DFT results

| crystal | space group | functional | result |
|---|---|---|---|
| Na₂Sr₃O₈ | C2/c | DFT-r2SCAN | electronic permittivity by r2SCAN 2.82 |
| GaSi₃C₃N | Cm | DFT-r2SCAN | density 4.04 g/cm³; cohesive energy 5.92 eV/atom |
| Zn3WN4 | P63mc | DFT-HSE06 | net moment 0.00 μB per atom |
| PaB₂ | P6/mmm | DFT-r2SCAN | density 11.69 g/cm³; energy above competing phases -125 meV/atom; cohesive energy 6.94 eV/atom; states at Fermi level 0.49 per eV per atom |